| formula | symmetry | system | method | remark | result |
|---|---|---|---|---|---|
| HfO2 | Pca2_1 | F_O, global-minimum configuration found for each charge state | HSE06 hybrid DFT | not checked against measurements | ΔE^f (q = +1, E_F = E_v, hydrostatic, ΔV/V_0 = -1.5%) 10 meV; ΔE^f (q = +1, E_F = E_v, hydrostatic, ΔV/V_0 = +1.5%) -16 meV; strain-induced shift in formation energy under -2% in-plane biaxial strain on (001), q = +1, E_F = E_VBM 35 meV; strain-induced shift in formation energy under +2% in-plane biaxial strain on (001), q = +1, E_F = E_VBM -34 meV; formation energy change ΔE_form at the VBM for defect charge +1 (uniaxial stress ∥ [100], -1% strain) 23 meV; formation energy change ΔE_form at the VBM for defect charge +1 (uniaxial stress ∥ [100], +1% strain) -23 meV |
| loss of one F atom from adsorbed SiF4 to the surface, forming SiF3* and F*, on Si-terminated TaSi2(10-12) | - | - | RPBE//rev-vdW-DF2 | - | energy barrier for the surface reaction from the adsorbed initial state 0.98 eV; transition-state level on the energy profile, with the gas-phase reactant as zero 1.06 eV |
| amorphous SiO2 with 4.1×10¹⁴ OH/cm² | - | reaction iPrOH → OiPr* + H* (by O-H scission, opening one of the surface's Si-O bonds; iPrOH = isopropanol), 1.45 nm² surface unit cell | optB88-vdW//r2SCAN+rVV10 | not checked against measurements; one patch of a glass that a learned potential made; the slab has a lower form | energy change of reaction from isolated reactants to adsorbed products -0.91 eV |
| SiCl3I adsorbed at the Ni-terminated (100) face of δ-Ni2Si, with axes b < a < c | - | - | r2SCAN+rVV10//rev-vdW-DF2 | the same calculation in rev-vdW-DF2 missed its lab check | E_ad (negative = bound) -1.51 eV; formation energy with HCl(g), SiH4(g), HI(g) and H2(g) as reference species -4.65 eV |
| Al3Ti | I4/mmm | D022 structure | r2SCAN meta-GGA | not checked against measurements | area-normalized bulk ballistic conductance G_bal/A along [1-10] at 300 K 0.494 ×10¹⁵ S/m² |
| thermal ALD of Mo on Mo(110) from Mo(PF3)6, then CH3CH(CH3)OH | - | doses: 10 Pa for 2 s then 100 Pa for 10 s, with 5 s purges | a mean-field microkinetic model on optB88-vdW//rev-vdW-DF2 (worse than guessing on published processes) | this model missed its lab check; no growth of Mo, with solid C favoured; that may be false, as this functional puts deposition too far uphill | net Mo GPC at 200 °C 0.00 atoms/nm²; net Mo GPC at 300 °C 0.00 atoms/nm²; net Mo GPC at 400 °C 0.00 atoms/nm² |
| one titanium atom on free-standing graphene with a single carbon vacancy whose 3 rim atoms are replaced by nitrogen | - | - | HSE06+rVV10 on r2SCAN+rVV10 geometries | the same calculation in r2SCAN+rVV10 missed its lab check | E_b at the lowest-energy site, relative to the free atom (positive = bound) 5.88 eV; energy of the transition state for crossing the sheet, with the free atom as zero -3.45 eV; energy of the most strongly bound site measured from the adatom state on the pristine sheet -4.54 eV; energy difference between the penetration transition state and an adatom on the pristine sheet, positive if the transition state is higher -2.11 eV |
| SiH2(NHtBu)2 adsorbed on Ru(0001), with a quarter layer of O in hcp hollows (2×2) | - | undissociated, 0.57 molecules/nm² | rev-vdW-DF2 | at best metastable, as a reacted form is lower in r2SCAN+rVV10 | shortest bond length between an H atom of the adsorbate and an Ru atom of the surface 1.77 angstrom |
| gas-phase reaction Mg(acac)2(py) → Mg(acac)2 + pyridine | - | acac: acetylacetonato, py: pyridine | ωB97M-V//PBE0-D3(BJ) | not checked against measurements | bond dissociation energy at 298 K (as an enthalpy) 62.2 kJ/mol; Gibbs free energy of reaction at 298 K and 1 bar 15 kJ/mol; Gibbs free energy of reaction at 500 K and 1 bar -19 kJ/mol; Gibbs free energy of reaction at 700 K and 1 bar -53 kJ/mol |
| YPdZn | Pnma | r2SCAN-optimized geometry with lattice parameters b < a < c | r2SCAN meta-GGA | - | mean Fermi velocity v_F 5.49 ×10⁵ m/s |
| a parallel bilayer of HfS2 on ZrS2 midway between AbC AbC and AbC BcA stacking | - | sites lettered from the bottom, anions in capitals, strained to a common lattice | r2SCAN+rVV10 | not checked against measurements | ΔE_stack vs. AbC AbC 23.16 meV per unit cell; interlayer distance between facing atomic planes 3.163 angstrom; electrostatic potential step Δφ across the slab (vacuum above minus below) 20.2 mV |
| the reaction CHNH2* → CNH2* + H* on Al/Co-terminated CoAl(110) | - | - | harmonic transition-state theory on rev-vdW-DF2 | this method missed its lab check on barriers; the saddle is mainly another motion than the bond's breaking | log10(k_1/s⁻¹), forward step, T = 200 °C 11.5; log10(k_1/s⁻¹), forward step, T = 300 °C 11.8; log10(k_1/s⁻¹), forward step, T = 400 °C 12.0; base-10 logarithm of the per-site reverse rate constant in s⁻¹ at 300 °C and unit coverages 0.9 |
| clean Ge(001)-2×1 with +1.5% in-plane biaxial strain | - | reaction Si2H6(g) → Si2H5* + H* (dissociative adsorption) at the two atoms of one dimer (bare Ge and bare Ge), surface cell area 2.64 nm² | transition-state theory on HSE06-D3(BJ)//r2SCAN+rVV10 | r2SCAN+rVV10 missed its lab check on barriers | log rate (base 10, s⁻¹ per free site) with the gas at 1 Torr as the initial state, at 300 °C 2.6; log rate (base 10, s⁻¹ per free site) with the gas at 1 Torr as the initial state, at 400 °C 2.4; log rate (base 10, s⁻¹ per free site) with the gas at 1 Torr as the initial state, at 500 °C 2.3; log10(k/s⁻¹) from the adsorbed state at 300 °C 7.2; log10(k/s⁻¹) from the adsorbed state at 400 °C 7.9; log10(k/s⁻¹) from the adsorbed state at 500 °C 8.5 |
| rutile TiO2 | P4_2/mnm | Gd_Ti | DD-RSH-CAM | this method missed its lab check; 4f levels left out | transition level (+/-) above E_v 1.06 eV; transition level (+/-) below E_c 3.01 eV |
| decomposition of adsorbed TiCl3 to adsorbed TiCl2 and adsorbed Cl on silicon-terminated TiSi(210) (indexed with b < c < a) | - | - | rev-vdW-DF2 | this method puts whole depositions too far uphill | ΔE_rxn (species adsorbed separately) 0.43 eV |
| amorphous In2O3 | - | O atom (bonded to 4 In; 3.74 Å from the defect) at interstitial H (charge -1; as a hydroxyl; nearest metals In at 2.3 Å, In at 2.6 Å, In at 2.7 Å, In at 2.8 Å and In at 3.0 Å) | r2SCAN meta-GGA | such values missed their lab check; a learned potential made the glass; it may ionize in a larger cell; metals trap two of the electrons, and in HSE06 such forms are almost never as stable as charge +1; includes a lasting rearrangement of the glass | ¹⁷O QCC (C_Q) 2.05 MHz; electric-field-gradient (EFG) asymmetry η 0.81 |
| sixth transition state in the aqueous cleavage of the Si-N bond of Si(OH)-NH at a corner of the cage Si4(NH)6, whose other corners bear H (a cluster model of silicon nitride) by water (helped by H3PO4) | - | 3 further explicit waters, etchant at 1 mol/L, associative path; at this point: Si-N breaks | ωB97M-V/SMD//B3LYP-D4 | - | Si-N WBO (bond to leaving group) 0.20; IAO net charge q(Si) of the central atom 1.81 e; intrinsic atomic orbital (IAO) charge of the departing nitrogen -0.99 e |
| clean monoclinic ZrO2(-111) surface | - | surface Zr atom (bonded to 6 O, and to O of the adsorbate; 1.4 Å below the adsorbate-free surface's top heavy atom) beside intact adsorbed MoO2Cl2, coverage 0.75 × 10¹⁴ cm⁻² | r2SCAN+rVV10 | at best metastable, as a reacted form is lower | minimum Zr–O bond length 2.12 angstrom; max. Zr-O bond distance 2.21 angstrom; zirconium–oxygen bond distance to the adsorbate 2.15 angstrom |
| pristine NiAl (110) facet | - | reacted SnCl4 (split into Cl3Sn (on Al and Ni) and Cl (on Al and Ni)), coverage 1.08 × 10¹⁴ cm⁻² | r2SCAN on r2SCAN+rVV10 geometries | other products may be lower | work function with the adsorbate present 4.98 eV |
| face-centered cubic Rh | - | Pd_Rh | r2SCAN meta-GGA | the same calculation in PBEsol missed its lab check | isotropic elastic dipole (positive for lattice expansion) 2.0 eV |
| HF2⁻-mediated Si–Ge bond scission in the SiGe model cluster SiH2(OH)-GeH3 in water | - | 3 extra explicit H2O, [etchant] = 1 M, associative pathway | r2SCAN-D4/SMD//B3LYP-D4 | this method missed its lab check | G(reactant complex) − G(separated reactants) at 25 °C 13.7 kJ/mol; free energy of TS1 with respect to the isolated reactants at 25 °C (Si–F formation with 2 H transfers) 44.5 kJ/mol; free-energy difference at 25 °C (first intermediate, an adduct, minus separated reactants) 31.6 kJ/mol; ΔG of TS2 vs. separated reactants (Si–Ge cleavage, 25 °C) 40.8 kJ/mol; relative free energy of the bond-cleaved second intermediate bearing a new group on its center (25 °C, sum of isolated reactants set to zero) 22.2 kJ/mol; G(TS3, H transfer) − G(isolated reactants) at 25 °C 26.0 kJ/mol |
| Si | Fd-3m | shear plane (111), shear direction [11-2], isotropic tension held at 2 GPa, remaining stresses relaxed, with the hydrostatically expanded crystal as the stress and strain reference | r2SCAN meta-GGA | - | shear-induced dilatation at 21% shear strain -1.4 %; shear-induced dilatation at 24.5% shear strain -2.0 %; shear-induced dilatation at 28% shear strain -2.8 %; shear-induced dilatation at 31.5% shear strain -3.6 %; shear-induced dilatation at 35% shear strain -4.5 %; shear-induced dilatation at 38.5% shear strain -5.5 % |
| clean TiSi2(001) with the C54 structure | - | MoCl5 adsorbed on a full inhibitor layer of butanethiol (bound by BuSH → C4H9S* + H*; 5.1 per nm²), less one molecule per cell,, 1.57 nm² surface unit cell | r2SCAN+rVV10 | not checked against measurements; includes a rearrangement of the surface; the slab has a lower form | E_ads of the molecule (negative = bound) -2.34 eV |
| a-InGaZnO4 with OH coverage of 6.9 nm⁻² | - | C atom (in C3H8AlO2; bonded to 3 H and C; one of 2 alike) of the adsorbed product of the step O-AlMe(OiPr)* + H2O → O-Al(OH)(OiPr)* + CH4 (earlier: AlMe2(OiPr) monomer binds at O-H and loses Me as CH4), coverage 0.86 × 10¹⁴ cm⁻² | PBEsol ΔSCF on r2SCAN+rVV10 geometries | its lab check passed, but had no case like this; one small patch, and a learned potential made the glass; the surface is metastable, as it has a lower form; the product may have lower forms | C 1s core-electron binding energy (CEBE) from the adsorbate-free substrate's vacuum level on a scale anchored to one measured line 289.68 eV |
| 2H-WS2 | P63/mmc | H on S's site | DD-RSH-CAM | this method missed its lab check | donor level (+/0) above E_v 0.29 eV; donor level (+/0) below E_c 1.33 eV; acceptor level (0/-) above E_v 0.98 eV; acceptor level (0/-) below E_c 0.64 eV |
| CNH2 on Al-terminated RuAl(100) | - | - | optB88-vdW//rev-vdW-DF2 | the same calculation in rev-vdW-DF2 missed its lab check | reaction energy to form it from the gases CH4, NH3 and H2 2.17 eV |
| LaRu4P12 | Im-3 | r2SCAN structure | r2SCAN meta-GGA | - | mean Fermi velocity v_F 2.50 ×10⁵ m/s |
| H-capped (2×2) InP(001) | - | reaction InCH3(g) → InCH3* (adsorption of a growth species), one H on each dimer, 1.39 nm² cell | HSE06-D3(BJ)//r2SCAN+rVV10 | its k-points omit Γ, so the gap may be too wide | calculated gap of the thin slab with its surface states (before adsorption) 1.89 eV; highest occupied level of the slab (before adsorption, relative to vacuum) -5.30 eV; lowest unoccupied level of the slab (before adsorption, relative to vacuum) -3.40 eV; calculated gap of the thin slab with its surface states (with the molecule adsorbed) 1.66 eV; highest occupied level of the slab (with the molecule adsorbed, relative to vacuum) -5.09 eV; lowest unoccupied level of the slab (with the molecule adsorbed, relative to vacuum) -3.42 eV |
| GaCl3 over Ir(111) partly covered by a (2×2) O adlayer of one-quarter monolayer in fcc threefold hollows | - | coverage 0.98 per nm², reacted: split into GaCl2 (on Ir) and Cl (on Ir), 1 Ga-Cl bond opened | r2SCAN+rVV10 | not checked against measurements; counts from the monomer, though the vapour can be largely dimers; other products may be lower | E_ads for reactive adsorption from the gas phase (negative if exothermic) -2.39 eV |
| an isolated pair of neutral Br and Pt atoms | - | lowest electronic state found, head-on collision, by centre-of-mass energy | scalar-relativistic LDA | not checked against measurements; lacks spin-orbit coupling, which matters here | distance of closest approach at 1 eV 1.743 angstrom; distance of closest approach at 3 eV 1.690 angstrom; distance of closest approach at 10 eV 1.569 angstrom; distance of closest approach at 30 eV 1.394 angstrom; distance of closest approach at 100 eV 1.158 angstrom |
| wurtzite-structure AlN with 33.3% of its cation sites occupied by Gd | - | (0001) film, +2% biaxial strain, one Al32Gd16N48 SQS, single-domain | DFT-LDA | not checked against measurements | stiffness coefficient C11 233 GPa; stiffness coefficient C12 120 GPa; stiffness coefficient C13 116 GPa; stiffness coefficient C33 212 GPa; stiffness coefficient C44 79 GPa |
| AlN(10-10), with one NH2 on each top Al and one H on each top N, after adsorbing 4.3 HF per nm² | - | 0.93 nm² cell | r2SCAN+rVV10 | - | average Bader atomic charge before the modification, for lifted surface N bonded to 1 of the added H -1.55 e; mean Bader charge after the modification, lifted surface N bonded to 1 H of the added atoms -1.12 e |